{"formula": "fluorinated MgO(111), with 13.1 bridging F per nm²", "case": "recoil ejection of MgF from the surface, kick along the outward normal to the group MgF as a whole with ligands that it shared with its neighbours, which has 3 Mg-O, 2 Mg-F and 2 F-Mg bonds to the surface and whose Mg lies 0.96 Å below the highest atom, 0.91 nm² cell at 0 K, one trajectory after a recoil of 14.01 eV", "xc": "r2SCAN molecular dynamics", "potential energy change at 56 fs [eV]": 7.69, "potential energy change at 68.31 fs [eV]": 8.63, "potential energy change at 80.33 fs [eV]": 9.39, "potential energy change at 95.18 fs [eV]": 10.06, "potential energy change at 113.89 fs [eV]": 10.51}